Within HSE06 on r²SCAN geometries, a Zn atom (bonded to 4 O; 3.28 Å from the defect) at an O vacancy holding two H (charge +2; as one H on metal and a hydroxyl; the missing O was bonded to 2 In and 1 Zn; nearest metals In at 2.1 Å, Zn at 2.1 Å, In at 2.2 Å, Ga at 2.9 Å and Zn at 3.4 Å) in amorphous InGaZnO4 (cooled at 3 K/ps) (remark: such values missed their lab check; a learned potential made the glass; the sign means little, as η is near 1) is found to have a ⁶⁷Zn NQCC (C_Q) of -21.7 MHz.
Within r²SCAN+rVV10, HfI4 adsorbed on a full inhibitor layer of (dimethylamino)trimethylsilane (bound by SiMe3(NMe2) + H* → SiC3H9* + C2H7N; 2.8 per nm²) on amorphous SiO2 with 4.1 OH per nm² (1.45 nm² cell) (remark: not checked against measurements; one patch of a glass that a learned potential made; the slab has a lower form) is found to have an adsorption energy of the intact molecule, negative when bound of -0.44 eV.